r²SCAN+SOC gives the (100) surface of LaPtAuAl2 [P4/nmm] (4.4 Å film) a DOS near E_F (about ±0.2 eV) of 0.456 states/eV per atom.
r2SCAN gives a (110)-oriented Pt8Pd surface [I4/mmm] (11.7 Å thick) a DOS near E_F (about ±0.2 eV) of 1.764 states/eV per atom.
r2SCAN gives a (110)-oriented ScCoPtGa surface [F-43m] (4.3 Å thick) a DOS near E_F (about ±0.2 eV) of 0.561 states/eV per atom, a spin polarisation near the Fermi level of -34.07 % and a largest atomic spin magnetic moment of 1.256 μ_B.
HSE12 predicts that the (110) surface of C54 TiGe2 [Fddd] (4.3 Å film) has a DOS near E_F (about ±0.2 eV) of 0.162 states/eV per atom.
LDA predicts that Ca3Al2Si2 [Immm] has a DOS near E_F (about ±0.2 eV) of 0.299 states/eV per atom.
TM predicts that HfMoSi4 [P4/mmm] has a DOS near E_F (about ±0.2 eV) of 0.264 states/eV per atom.
HISS+SOC gives a (100)-oriented LuAu3 surface [Pmmn] (7.4 Å thick) (remark: doubtful) a DOS near E_F (about ±0.2 eV) of 0.327 states/eV per atom.
r²SCAN+SOC predicts that a (311)-oriented L12 TiPt3 surface [Pm-3m] (4.7 Å thick) has a DOS near E_F (about ±0.2 eV) of 0.611 states/eV per atom.
LDA predicts that a sheet of Co2AsTe2 [P63/mmc] (3 layers) has a DOS near E_F (about ±0.2 eV) of 0.561 states/eV per atom.
r²SCAN+D3(BJ)-ATM+SOC predicts that a (10-10)-oriented La6RhSn2 surface [P-62m] (14.7 Å thick) has a DOS near E_F (about ±0.2 eV) of 1.052 states/eV per atom.
LDA gives Cu2Sn3 [P6_3/mmc] a DOS near E_F (about ±0.2 eV) of 0.411 states/eV per atom.
PBEsol gives a (11-20) film of Co2NiSi3 (about 8 Å thick ({110} on the underlying cubic axes)) a DOS near E_F (about ±0.2 eV) of 0.681 states/eV per atom.